crystal & case & functional & remark & binding energy of H relative to an interstitial H 9.1 Å into the In$_{0.5}$Ga$_{0.5}$As, E$_{F}$ at the VBM of In$_{0.5}$Ga$_{0.5}$As (positive = bound) [eV] & binding energy of H (positive for bound) referenced to the H interstitial 9.1 Å deep in In$_{0.5}$Ga$_{0.5}$As, E$_{F}$ at midgap of In$_{0.5}$Ga$_{0.5}$As [eV] & energy gained by moving H from an interstitial site 9.1 Å into In$_{0.5}$Ga$_{0.5}$As to the bound site, E$_{F}$ at the conduction-band edge of In$_{0.5}$Ga$_{0.5}$As [eV] \\
\hline
N on As's site with added H near the interface of Al2O3 on As-terminated In0.5Ga0.5As(001) & 3.8 Å into the In0.5Ga0.5As from interface 1, the upper As-terminated (001) face of In0.5Ga0.5As against Al2O3 & HSE & one site in one model; not checked against measurements & 1.63 & 1.63 & 1.63 \\